| Formula | System | Method | Remark | Transition level above valence band of 4H-SiC (+1/0) [eV] | Transition level above valence band of 4H-SiC (0/-1) [eV] |
|---|---|---|---|---|---|
| substitutional C on the Si site near the SiO<sub>2</sub>/4H-SiC(1-100) interface | 2.0 Å into the 4H-SiC from interface 1, at a site bonded to 4 C | DFT (r2SCAN) | one site in one model; the same calculation in HSE06 missed its lab check | 0.26 | 2.51 |